Simulation summary

Calculations on a neutral Ti vacancy (13-fold site) in Ti3Ni4Si4 [C2/m] (33-atom cell) with r2SCAN yield a mean outward NN displacement Δr around the defect of -0.028 angstrom and a maximum displacement of a host atom from its unrelaxed position of 0.134 angstrom. Calculations on a neutral missing indium atom (site 2 of 5) in In$_7$CuLa$_2$ [#99] (30-site supercell) with r2SCAN yield a mean outward NN displacement Δr around the defect of -0.567 angstrom and a maximum displacement of a host atom from its unrelaxed position of 2.097 angstrom. With r2SCAN, we obtain for a neutral missing platinum atom (site 4 of 4) in Cu$_2$Pt$_9$Ti [#123] (48-site supercell) a mean outward NN displacement Δr around the defect of -0.062 angstrom and a maximum displacement of a host atom from its unrelaxed position of 0.071 angstrom. Calculations on a neutral missing copper atom in Al$_3$Cu$_2$NiIr$_2$ [#35] (32-site supercell) with r2SCAN yield a mean outward NN displacement Δr around the defect of -0.041 angstrom and a maximum displacement of a host atom from its unrelaxed position of 0.201 angstrom. Calculations on a neutral Sb vacancy in Zr5Sb3S [P-31m] (54-atom cell) with r2SCAN yield a mean outward NN displacement Δr around the defect of -0.043 angstrom and a maximum displacement of a host atom from its unrelaxed position of 0.154 angstrom. With r2SCAN, we obtain for a neutral B-on-As antisite in B8N3P4As [Pmm2] (64-atom cell) a mean outward NN displacement Δr around the defect of -0.217 angstrom and a maximum displacement of a host atom from its unrelaxed position of 0.256 angstrom. With r2SCAN, we obtain for a neutral Sc vacancy (next to 3 Rh, 1 Sc and 12 Zn) in Sc3RhZn8 [Cm] (36-atom cell) a mean outward NN displacement Δr around the defect of -0.003 angstrom and a maximum displacement of a host atom from its unrelaxed position of 0.141 angstrom. Calculations on a neutral V-on-W antisite in Ta2V3W [R-3m] (24-atom cell) with r2SCAN yield a mean outward NN displacement Δr around the defect of -0.026 angstrom and a maximum displacement of a host atom from its unrelaxed position of 0.026 angstrom.